Computed values

| compound | case | functional | remark | stable defect charge at E<sub>F</sub> − E<sub>V</sub> = 0, with E<sub>V</sub> that of GaN [e] | charge state with the lowest formation energy for E<sub>F</sub> at the CBM of GaN [e] |
|---|---|---|---|---|---|
| O_i near the SiO<sub>2</sub>/GaN interface, both polar faces of GaN | 0.2 Å into the GaN from interface 1, the Ga face, (0001), of GaN against SiO2, bonded to 4 Ga at charge +2, bonded to 3 Ga at charge -2 | DFT-r2SCAN | one site in one model; shallow levels aren't counted; includes a wider rearrangement of the stack; the defect moves or rebonds away from this site; its depth differs with its charge | 2 | -2 |